Simulation summary

Ba4Rh2AgAuN2 (space group P4/mmm), P4/mmm order with 0% unlike pairs by PET-OMat-S (machine-learned potential) -> ΔE vs. I4/mmm order -1.026 meV per atom